PBE gives In3GaN4 [Pm] a volume of 14.9 Å^3/atom.